Computed values

[transition-state theory on r²SCAN+rVV10 (no better than guessing on published processes)] clean (111) surface of platinum in comparison with amorphous HfO2 bearing 6.7 OH per square nanometer, initial uptake of tetrakis(dimethylamido)hafnium after the inhibitor (dimethylamino)trimethylsilane (100 Pa; a layer with a one-molecule gap in each cell wherever it stays), precursor supplied at 10 Pa (remark: this method missed its lab check on sticking probabilities; first steps on ideal surfaces, not a film's selectivity; one patch of a glass that a learned potential made; this approach missed its lab check on selectivity; uptake on HfO2 is rough; uptake on Pt(111) may be too high): log10(R_Pt(111)/R_HfO2) for uptake at 150 °C = 0.0, log10(R_Pt(111)/R_HfO2) for uptake at 250 °C = 0.0